First-principles data

- Ga₂Al₃P₃N₂ (#160): DFT-HSE06 volume 16.3 Å³/atom
- Sc₂InN₃ (#12): DFT-PBEsol volume 11.6 Å³/atom
- SrAu₂O₂ (#141): BEEF-vdW volume 18.7 Å³/atom
- SbS₂ (#12), +0.5% biaxial strain in the (001) plane: r²SCAN+rVV10+SOC volume 23.5 Å³/atom
- MoAlB4 (P6/mmm), -2.4% uniaxial strain along [1-100]: DFT-HSE06 volume 8.4 Å³/atom
- RuPd₅ (#189), +1.5% uniaxial strain along [11-20]: MACE-MPA-0 (machine-learned potential) volume 15.2 Å³/atom
- AlB₃N₄ (#215): PET-OMat-S (machine-learned potential) volume 7.1 Å³/atom
- WCuAl (#129): DFT-PBEsol volume 14.0 Å³/atom
- Ru₃Al₂Si (#65): DFT-HSE06 volume 12.7 Å³/atom
- SrLa2Hg3 (P4/mmm): DFT-PBEsol volume 29.0 Å³/atom
- stannite Cu2CdGeSe4 (I-42m): r²SCAN+D3(BJ)-ATM volume 22.8 Å³/atom
- SrCaHg₄ (#8): PET-OMAD-S (machine-learned potential) volume 25.8 Å³/atom
- Ti5WZn2 (I4/mmm): r²SCAN+SOC volume 16.0 Å³/atom
- Sn₂Ge₇Si₃ (#156): DFT-HSE06 volume 24.0 Å³/atom
- CaNi₃Al₂ (#191), at 8 GPa: LAK volume 14.5 Å³/atom
- PdAgC2 (R-3m): DFT-HSE06 volume 12.5 Å³/atom